[r²SCAN] InTe in #140, P_Te defect, 1-in-16 doping, with +1% equibiaxial strain parallel to (001) (remark: doubtful): substitution energy E_sub = 1.14 eV
[PET-OMat-S+D3(BJ) (machine-learned potential)] Bi2Sb2SeTe5 in #8, neutral Bi_Sb defect (next to 6 Te), 30-atom cell, μ_i = μ_i(pure element): defect formation enthalpy ΔH_f = -0.23 eV